Calculated properties

- Pd<sub>5</sub>In (space group Cmmm, no. 65): DFT-r2SCAN lattice constant a 3.958 Å, lattice constant b 11.78 Å, lattice constant c 4.030 Å, density 11.43 g/cm³, mean distance to the nearest neighbour 2.778 Å, shortest distance from Pd to its first shell of neighbours 2.766 Å
- SrZnBiF (space group P4/nmm), +1.5% biaxial strain in the (001) plane, other dimensions held: DFT-HSE06 calculated smallest direct gap 0.374 eV, energy relative to the unstrained cell 3.723 meV/atom, mean in-plane stress, positive in tension 1.720 GPa
- Li<sub>2</sub>SrO<sub>2</sub> (space group P-3m1, no. 164): DFT-PBEsol bulk modulus 84 GPa
- Zr<sub>3</sub>Ta<sub>5</sub>Si<sub>8</sub> (space group Pm, no. 6): DFT-PBEsol energy of formation -0.67 eV per atom
- Mg<sub>3</sub>HfTi<sub>2</sub>Ag<sub>6</sub> (space group Cmmm, no. 65), under uniaxial strain of +2% in the [100] direction: MS-PBEl density of states within about 0.4 eV of the Fermi level 0.590 states/eV per atom, spin polarisation near the Fermi level 14.93 %, largest spin moment on one atom 0.969 μB
- Sr<sub>2</sub>CdGeN (space group P2<sub>1</sub>/m, no. 11): PET-MAD-S 1.6 (machine-learned potential) volume 25.0 Å³ per atom
- CaHfSiGeO<sub>7</sub> (space group P1, no. 1): DD-PBE0 calculated smallest direct gap 7.604 eV
- Sn3Si3N8 (space group R3): AM05 (remark: doubtful: it includes the strain energy of another functional's geometry) energy of formation -0.30 eV per atom
- In<sub>2</sub>S<sub>3</sub> (space group P2<sub>1</sub>/m, no. 11): DD-r2SCANH calculated band gap 2.32 eV [observed: In2S3 (β, I41/amd): band gap 2.1 eV (indirect)]
- ScCuAlSn (space group Pmmm, no. 47): DFT-HSE06 volume 18.0 Å³ per atom
- Hf<sub>6</sub>WSi (space group Pm-3, no. 200): DFT-PBEsol density of states within about 0.2 eV of the Fermi level 1.457 states/eV per atom
- TiNbRh<sub>6</sub>Tl<sub>4</sub> (space group Cmmm, no. 65): DFT-PBEsol lowest optical phonon at the zone centre (negative if imaginary) 46.14 cm⁻¹
- Pb<sub>2</sub>Hf<sub>2</sub>ZrO<sub>8</sub> (space group C2/m, no. 12), under an applied pressure of 20 GPa: vdW-DF-C09 calculated smallest direct gap 3.042 eV
- MgHfTe<sub>2</sub> (space group P6<sub>3</sub>/mmc, no. 194): PET-OMat-S (machine-learned potential) (remark: without LO-TO splitting) top optical phonon 243 cm⁻¹
- PdNiCuSn (space group Pmmm, no. 47), +2.4% shear, axes [001] and [010]: DFT-r2SCAN lowest optical phonon at the zone centre (negative if imaginary) 111.4 cm⁻¹
- SiGe3N4O2 (space group P1), +4.5% biaxial strain in the (001) plane, other dimensions held: r2SCAN+rVV10 calculated band gap 2.93 eV